First-principles data

GGA-PBEsol run on N4Nb2TaZr in P4mm finished: compression modulus = 319 GPa
r²SCAN run on CdPb2Sn2Te5 in Imm2, at the lattice parameters of MgPb2Sn2Te5 finished: calculated E_gap = 0.00 eV
r2SCAN-L run on Hf4CN3 in Pmmm finished: V/N = 11.8 Å³ per atom
HSE run on H3PdRb in P6_3/mmc finished: calculated E_gap = 0.00 eV
r²SCAN run on CdZnTe2 in R3m finished: V/N = 31.8 Å³ per atom
mBEEF run on Al2N4ScY in P2/m, (001) plane strained biaxially by +2.4% finished: calculated smallest direct gap = 1.344 eV
GGA-PBEsol run on LaNaPbSeTe2 in Cmcm finished: electron effective mass = 0.36 m0
r2SCAN+rVV10 run on CrF6GeIn in P3, -1.5% [11-20] uniaxial strain (remark: doubtful) finished: V/N = 15.9 Å³ per atom
r²SCAN run on Al2RuTi in F-43m, P = 12 GPa finished: V/N = 13.5 Å³ per atom
GGA-PBEsol run on NiAs-type PtSn finished: electronic DOS in a window of about ±0.2 eV centered on the Fermi energy = 0.366 states/eV per atom, average Fermi velocity = 9.685 10⁵ m/s
MACE-MPA-0 (machine-learned potential) run on AuCd4 in I4/mmm finished: minimum optical phonon frequency ω_min at the Γ point (imaginary modes negative) = 43.73 cm⁻¹
r²SCAN run on FrInO2 in I-42d, -1% [100] uniaxial strain (remark: without LO-TO splitting) finished: highest Γ-point phonon frequency = 690 cm⁻¹
LDA run on CdF6Tl in P-1 (remark: without LO-TO splitting) finished: highest Γ-point phonon frequency = 453 cm⁻¹
GGA-PBEsol run on AlGa3NP3 in Pmm2 finished: electronic DOS in a window of about ±0.4 eV centered on the Fermi energy = 0.023 states/eV per atom, G_Hill = 58.80 GPa, Young's modulus E in the Hill approximation = 147.6 GPa, largest normal-mode wavenumber at the simulation cell's Brillouin-zone center = 519.3 cm⁻¹, mixing energy relative to Ga3AlN4 and Ga3AlP4 in the Pmm2 structure = 95.16 meV atom⁻¹, Hill-averaged Poisson ratio = 0.255
r²SCAN run on Ti2Ni3Al in P4/mmm, on the lattice of Ti2Ru3Al finished: calculated E_gap = 0.00 eV
r2SCAN+D3(BJ) run on PtSSe3Ti in Pm finished: minimum optical phonon frequency ω_min at the Γ point (imaginary modes negative) = 93.64 cm⁻¹